First-principles data

polar orthorhombic (Pca21) HfO2 with Cr on 18.8% of the cation sites and compensating vacancies on 4.69% of the O sites, stress-free, one quasi-random Hf26Cr6O61 cell; r2SCAN+rVV10 (remark: not checked against measurements); mean optical permittivity: 4.86
Mo(110), with half a layer of O in threefold hollows (2×1), O atom (in C8H10O2Ru; bonded to C, and to 2 Mo of the surface) of reacted tricarbonyl(2,3-dimethylbutadiene)ruthenium (split into C8H10O2Ru (on Mo and O) and CO (on Mo)), coverage 0.89 per nm²; RPBE ΔSCF on r2SCAN+rVV10 geometries (remark: its lab check passed, but had no case like this; other products may be lower); core-level O 1s binding energy (from the Fermi level, calibrated to one measured line): 531.65 eV
free-standing (-101) slab of monoclinic (P21/c) HfO₂ with 8 cation layers, with 3 H2O taken up on each face per 35 Å² cell; r2SCAN+rVV10 (remark: not checked against measurements); surface stress along the cell's 5.18 Å edge (positive if tensile): 1.86 N/m; surface stress perpendicular to the cell's 5.18 Å edge (positive if tensile): -0.42 N/m; magnitude of the shear surface stress along the cell's 5.18 Å edge: 0.29 N/m
GaN (gallium(III) nitride) (P6₃mc, no. 186), Mg interstitial at the perfect 1/3⟨11-20⟩(0001) screw dislocation, Burgers vector 1/3⟨11-20⟩, line along ⟨11-20⟩, core structure: shuffle set, in the middle of a six-membered ring, one defect per 12.7 Å of line; HSE06 on r2SCAN geometries (remark: the same calculation in r2SCAN missed its lab check in Si); binding energy to the dislocation (positive if they attract, Fermi level 0.16 eV above the valence band): 1.33 eV; binding energy to the dislocation (positive if they attract, Fermi level 2.98 eV above the valence band): 4.26 eV